Computed values

Within DFT-r2SCAN, a 2D slab of UO₂F₂ [No. 166] (number of layers: 2) is found to have a VBM depth below vacuum of 9.16 eV.
A (100)-oriented surface of Fr₂PtH₂ [No. 139] (thickness t = 8.8 Å) was studied in r2SCAN+SOC, where its VBM depth below vacuum equals 1.75 eV.
A (112̄0)-oriented surface of InAlPSb [No. 156] (thickness t = 6.4 Å) was studied in LAK, where its VBM depth below vacuum equals 5.35 eV.
The (100) surface of MgZnTe2 [Pnma] (11.2 Å film) was studied in DFT-PBEsol, where its VBM depth below vacuum equals 5.49 eV.
The (100) surface of CaMgGe [P4/nmm] (13.1 Å film) was studied in DFT (LDA), where its VBM depth below vacuum equals 3.43 eV.
The (10-10) surface of K4ZnSb2 [R-3m] (8.6 Å film) was studied in DFT-r2SCAN, where its VBM depth below vacuum equals 2.38 eV.
A (100)-oriented slab of BaGaAlTe₄ (~8 Å thick, indexed on the ordered crystal's axes, outermost Te replaced by S) was studied in DFT-HSE06, where its VBM depth below vacuum equals 5.92 eV.
A (100)-oriented surface of Ga₅NAs₄ [No. 44] (thickness t = 3.8 Å) was studied in HISS (remark: doubtful: this k-mesh is coarse for a metal), where its VBM depth below vacuum equals 6.29 eV.